First-principles data

We ran PBEsol on Ru₇PdSi₄ in I4̄2m, tetragonal and found that its ΔEf is -0.16 eV per atom. We ran OFR2 on AlGa₄ScP₆ in P3m1, trigonal and found that its ΔEf is -0.57 eV per atom. When Cu2In2SO3 in Cm is calculated with LDA, the ΔEf is -1.03 eV per atom. When Fe9Al2Zn in P-3m1 is calculated with r2SCAN+rVV10, the ΔEf is -0.11 eV per atom. When Au₂HfMgSi₂ in P6̄m2, hexagonal is calculated with LDA (remark: doubtful: it includes the strain energy of another functional's geometry), the ΔEf is -0.55 eV per atom. We ran PBEsol on GaSnCsF₆ in P1, triclinic and found that its ΔEf is -2.60 eV per atom. We ran MS0 on BeCdGeO4 in I-4 and found that its ΔEf is -1.99 eV per atom. We ran r2SCAN+D3(BJ) on Ta₃ZrSi₂Ge₂Te₄ in Fmm2, orthorhombic and found that its ΔEf is -0.49 eV per atom. When CdCaF₄ in Pmmn, orthorhombic (superlattice with a 2 + 2 repeat) is calculated with PBEsol, the ΔEf is -3.06 eV per atom. When wolframite-type TaGaO₄ is calculated with LDA, the ΔEf is -2.83 eV per atom. When AlGaNP in P3m1, trigonal is calculated with LDA, the ΔEf is -0.60 eV per atom. When In₂CuAgS₂Te₂ in C2, monoclinic is calculated with LDA, the ΔEf is -0.34 eV per atom.